Calculated properties

| compound | symmetry | case | method | remark | net spin on all the La atoms [electrons] | net spin on all the N atoms [electrons] | net spin on all the O atoms [electrons] |
|---|---|---|---|---|---|---|---|
| hexagonal lanthanum sesquioxide | P-3m1 | N_{O}-N_{O} associate, net charge -1, spin state S = 1/2, lattice sites: O (6 × La, d_avg = 2.73 Å) and O (4 × La, d_avg = 2.39 Å), symmetry ~Cs | PBEsol on HSE06 geometries | this charge is never the stable one | 0.05 | 0.86 | 0.09 |